Calculated properties

PbCd3Se3Te (No. 25), +3% isotropic strain within the (010) plane; PBEsol; calculated smallest direct gap 1.540 eV
CaCAs2 (No. 166); PBE0@PBE; calculated smallest direct gap 1.964 eV